r2SCAN gives LiAlSi [F-43m] a mass density of 1.97 g/cm³, an energy relative to the most stable decomposition products of 152 meV per atom and an E_coh of 3.38 eV atom⁻¹. PBE gives RbSiBO4 [F-43m] a mass density of 3.37 g/cm³, an energy relative to the most stable decomposition products of 72 meV per atom and an E_coh of 5.87 eV atom⁻¹. r2SCAN+rVV10 predicts that TcVI6 [R3, No. 146] has a mass density of 5.48 g/cm³ and an E_coh of 3.02 eV atom⁻¹. r2SCAN predicts that RbAgSiP2 [Cccm] has a mass density of 3.62 g/cm³, an energy relative to the most stable decomposition products of 8 meV per atom and an E_coh of 3.40 eV atom⁻¹.